First-principles data

| Compound | Case | Theory | Remark | Result |
|---|---|---|---|---|
| beta-Ga₂O₃ | V_{Ga} defect, 4-fold O-coordinated Ga site, mean distance 1.84 Å, total magnetic moment 3 μB for q = +2 and 2 μB for q = +1 | HSE06 | the same atoms are lower as another defect; the spin is unsure; the host also self-traps holes; such barriers missed their lab check, and real ones can be far lower | classical capture barrier from the configuration-coordinate curves (hole capture at charge +1) 0.14 eV |
| diamond cubic Si | Au_{Si} defect, total magnetic moment 1 μB for q = 0 and 0 μB for q = -1 | HISS | the spin is unsure; a lower electronic state was found; from an extrapolated curve; such barriers missed their lab check, and real ones can be far lower | classical capture barrier from the configuration-coordinate curves (electron capture at charge 0) 0.50 eV; classical capture barrier from the configuration-coordinate curves (hole capture at charge -1) 0.58 eV |